Computed values

When TmPt2Al (Fm-3m) is calculated with r²SCAN, the atomic volume is 17.3 Å3/atom.
When GeBr2 (Pnma, No. 62) is calculated with r²SCAN, of the electrons alone, at long wavelengths, the index of refraction is 2.115 and the birefringence is 0.451.